DFT results

Crystal  Symmetry  Method  ΔE_mix vs. Cmmm ZrTiO4 and Cmmm ZrHfO4 [meV per atom]
Zr2HfTiO8  Immm  GGA-PBE  1.787